Calculations on a surface O atom (bonded to 3 Cu, and to Zn of the adsorbate; 0.3 Å below the adsorbate-free surface's top heavy atom) beside reacted ZnEt2 (split into C2H5Zn (on Cu and O) and C2H5O (with O from the slab, with no bond to the surface)) on bare Cu2O(111) (coverage 0.81 per nm²) with r2SCAN+rVV10 (remark: another termination may be more stable; the surface is metastable, as it has a lower form; includes a rearrangement of the slab; other products may be lower) yield a smallest bond length d(O–Cu) of 1.84 Å, a longest O–Cu bond of 1.96 Å and an interatomic distance of the O-Zn bond (substrate to adsorbate) of 2.03 Å.